rev-vdW-DF2 predicts that the reaction Co(cyclo[C(CHCH3)CHCHCHCH])(EtCp)* → Co(EtCp)* + cyclo[C(CHCH3)CHCHCHCH]* on Co/Si-terminated CoSi2(110) (remark: this method puts whole depositions too far uphill) has a ΔE of reaction with adsorbates at infinite separation of -1.92 eV. DD-PBE0 on r²SCAN geometries gives gallium interstitial in amorphous Y2O3 (defect charge +1, EF at mid-gap, mean over cells (lowest-energy site in each)) (remark: not checked against measurements; a learned potential made the glass; the glass settled further in some cells) a solution energy (atomic Ga reference) of -2.73 eV. PBEsol ΔSCF on r²SCAN+rVV10 geometries predicts that a surface O atom (bonded to H and Al, and to Hf of the adsorbate; accepting an H bond from O; level with the adsorbate-free surface's top heavy atom) beside intact adsorbed HfCl4 on hydroxylated α-Al2O3(1-102) surface with 4.1 terminal and 4.1 bridging OH groups per nm² (surface coverage 0.82 nm⁻²) (remark: its lab check passed, but had no case like this; a bond of the surface opens) has an O 1s binding energy (referenced to the vacuum level of the adsorbate-free surface, calibrated to one measured line) of 536.82 eV and an O 1s relative binding energy (substrate line set to zero) of 0.96 eV. r²SCAN+rVV10 predicts that rock salt Al0.75Sc0.25N with Zn on 4.17% of the cation sites and Hf on 4.17% of the cation sites (stress-free, one quasi-random Al32Sc12Hf2Zn2N48 cell) has an ECN of Hf of 5.9, an average bond distance of Hf to its bonded neighbors of 2.141 Å, an ECN of N of 5.8 and an average bond distance of N to its bonded neighbors of 2.092 Å. r²SCAN+rVV10 predicts that t-ZrO2:Al (P42/nmc) with 12.5% Al on the cation sublattice and 3.12% charge-compensating V_O on the O sublattice (polar-phase (111) in-plane lattice, ε∥ = +2%, this phase in its lowest-energy epitaxial orientation, single quasirandom Zr28Al4O62 supercell) (remark: this method missed its lab check; the polar phase is strongly distorted; the tetragonal cell is distorted, and is tetragonal only on average) has an energy relative to the polar o-phase (Pca2_1) film of -21.0 meV per formula unit. DFT-r2SCAN gives monoclinic HfO2, space group P21/c, with Sc on 6.25% and V on 6.25% of cation sites (fully relaxed, single Hf28Sc2V2O64 SQS) (remark: not checked against measurements) a shortest pseudocubic lattice parameter of 5.088 Å, a bpc (apc ≤ bpc ≤ cpc) of 5.145 Å and a largest pseudocubic lattice parameter of 5.315 Å. HSE06 ΔSCF on r²SCAN+rVV10 geometries predicts that a Xe atom (bonded to La of the surface) of reacted XeF2 (split into Xe (on La) and 2 × F (on La)) on bare h-La2O3(0001) (surface coverage 0.83 nm⁻²) (remark: its lab check passed, but had no case like this; other products may be lower; a little less sure, as it converged slowly) has a Xe 3d5/2 binding energy (referenced to the vacuum level of the adsorbate-free surface, calibrated to one measured line) of 676.10 eV. r²SCAN-D4//ωB97X-D3(BJ) predicts that the ligand-exchange channel of the gas-phase RhH(CO)4 + SiH3N(CH3)2 reaction leading to Rh(N(CH3)2)(CO)4 + SiH4 (remark: not checked against measurements) has an enthalpy change from reactants to products at 298 K of 134.9 kJ/mol. PBEsol on r²SCAN geometries gives Ir on Al's site in TiAlN2 (I41/amd) (an ordered alloy) (remark: not checked against measurements) an Ir impurity formation energy, referenced to bulk Ir and bulk Al of 4.83 eV. DFT-HSE06 gives a complex of a S dopant on an O site and a Zr dopant on a Si site (S_O–Zr_Si) in alpha-quartz silica (P3221) (total spin moment of 0 μB in the +2 charge state and 1 μB in the +1 charge state, with a metastable structure in the +1 charge state) (remark: it has rearranged away from the named sites) a (2+/+) level relative to the valence band maximum of 1.55 eV and a (2+/+) level's depth below the conduction band minimum of 6.27 eV. DFT-r2SCAN gives the recoil ejection of GeCl from the surface of Cl-terminated Ge(100)-(2×1) (one Cl per dimer atom) (GeCl fragment given one common velocity, bound to the surface by 3 Ge-Ge bonds with its Ge 2.03 Å lower than the top atom of the slab, 25° off the outward normal along a random unobstructed azimuth, 1.28 nm² lateral cell, 0 K) (remark: Bader's method divides the host's own bonds unreliably) an initial Bader charge of the Ge recoil atom of 0.48 e and an average Bader charge on the bonded Ge neighbours prior to recoil of 0.15 e. DFT-PBEsol predicts that calcium-doped Hf0.5Zr0.5O2 in the polar Pca2_1 phase, Ca on 6.25% of cation sites with compensating V_O on 3.12% of O sites (biaxially strained (+2%) (001) film, single Hf15Zr15Ca2O62 SQS, coherent polarization reversal by exchange of the polar and nonpolar spacer layers) (remark: the same calculation in r2SCAN+rVV10 missed its lab check; real films switch at far lower fields) has an Ec,int from the path's maximum slope, forward direction of 12.2 MV/cm and a backward-switching intrinsic Ec, from the steepest gradient of the energy–polarization path of 13.1 MV/cm. ωB97X-D3(BJ) gives gaseous ZrPh(OMe)3 (name: trimethoxo(phenyl)zirconium) a net Hirshfeld charge on the Zr atom of 0.82 e, a Hirshfeld charge on the phenyl ligand of -0.22 e and a q_Hirshfeld per OCH₃ ligand of -0.20 e. DFT-HSE06 gives the O self-interstitial (O_i) in o-hafnium oxide (Pca21) (total spin moment of 0 μB in the +2 charge state and 1 μB in the +1 charge state, with a metastable structure in the +1 charge state) (remark: a lower electronic state was found; one charge is never the lowest (negative U); the carrier changes its orbital on the way; such barriers missed their lab check, and real ones can be far lower) an electron capture barrier from Marcus theory (initial charge state +2) of 0.11 eV, an Eb,p (classical, CC diagram, q = +1 before capture) of 0.03 eV and a Marcus hole-capture barrier, q = +1 of 0.06 eV. r²SCAN+rVV10 on rev-vdW-DF2 geometries gives an ordered monolayer of the thiol C11H24S (R-SH → RS* + ½ H2, R = undecyl) on bare (110)-oriented RuAl surface (5.32 molecules/nm², 2 per cell) (remark: this kind of calculation missed its lab check; r2SCAN+rVV10's magnetism here may be an artefact; such changes were mostly too negative) a work function change upon coating of -1.46 eV. LAK on r²SCAN geometries gives an In atom (bonded to 6 O at 2.09 to 2.38 Å) in amorphous In-Ga oxide (In:Ga = 2:1) (defect-free, quenched sample 8) (remark: such values missed their lab check, which had only other elements; a learned potential made the glass) a ¹¹⁵In NQCC (C_Q) of -202 MHz.